compound  space group  case  method  remark  WF [eV]
HfTi2Al2  No. 127  (1 0 0) slab, d_slab = 7.4 Å  DFT (PBEsol)  -  4.0
Ba2MgAu6Al  No. 166  (11-20) slab, d_slab = 10.3 Å  EV93  -  3.4
MnRh5In4  P4/mmm  (110) surface, 8.9 Å film  HSE03  -  4.5
Nb2AgF12  -  sheet  r2SCAN meta-GGA  -  8.7
RhAl8  No. 139  (1 0 0) slab, d_slab = 8.4 Å  r2SCAN meta-GGA  -  4.0
MgHfZn2  Fm-3m  (110) surface, 9.1 Å film  r2SCAN meta-GGA  -  4.4
Pd8AgZn2  No. 12  (1 0 0) slab, d_slab = 6.5 Å  r2SCAN meta-GGA  -  4.7
MgY2Se3  No. 139  (1 1 0) slab, d_slab = 11.2 Å  DFT-LDA  -  3.2
IrCo4Ag3  P3m1  (11-20) surface, 6.7 Å film  DFT (PBEsol)  -  4.5
Ti2Nb2In  -  thin (010)-oriented layer, ~11 Å thick, indexed on the ordered crystal's axes, outermost In replaced by Sn  r2SCAN meta-GGA  doubtful: the cell isn't fully relaxed  4.2
Zr3Ti2N5  No. 71  (0 1 0) slab, d_slab = 6.7 Å  HSE06 hybrid DFT  -  2.2
La2Pd2Cu  No. 71  (1 0 0) slab, d_slab = 6.8 Å  HISS+SOC  -  3.0